Computed values

surface reaction HCOOH* → COOH* + H* over Ru(0001) at a chd coverage of 1.9 per nm², 1.59 nm² cell, chd: 1,3-cyclohexadiene by harmonic transition-state theory on RPBE//rev-vdW-DF2 (remark: any barrier to entering the layer is left out) → log₁₀ of the reaction probability per gas-surface collision at 300 °C, without blocking by the layer -8.6
dissociation step Zn(C2H5)2(ad) → Zn(C2H5)(ad) + C2H5(ad) on Ir(111) precovered with 4.8 × 10¹⁴ C2H5/cm², 1.03 nm² surface supercell by harmonic transition-state theory on rev-vdW-DF2 (remark: this method missed its lab check on clean surfaces' barriers; may be too fast, as any rise to the separated fragments isn't counted) → log₁₀ of the reaction probability per gas-surface collision at 300 °C, without blocking by the layer -1.2
reaction Rh(EtCp)(cod)* → Rh(cod)* + (EtCp)* on Rh(111) precovered with 5.7 NH per nm², 1.57 nm² cell, cod: 1,5-cyclooctadiene by harmonic transition-state theory on r2SCAN+rVV10//rev-vdW-DF2 (remark: the same calculation in rev-vdW-DF2 missed its lab check on clean surfaces' barriers; any barrier to entering the layer is left out; the saddle is mainly another motion than the bond's breaking; the slab's lower magnetic state isn't used; may be too fast, as any rise to the separated fragments isn't counted) → log₁₀ of the reaction probability per gas-surface collision at 300 °C, without blocking by the layer -2.9
the reaction HCHO* → HCO* + H* on Mo(110) precovered with 10.7 F per nm², 1.12 nm² cell by harmonic transition-state theory on r2SCAN+rVV10//rev-vdW-DF2 (remark: the same calculation in rev-vdW-DF2 missed its lab check on clean surfaces' barriers; the layer has a lower arrangement that the search missed; the layer rearranges into a higher form than its reference, and a lower one may exist; any barrier to entering the layer is left out) → log₁₀ of the reaction probability per gas-surface collision at 300 °C, without blocking by the layer 0.0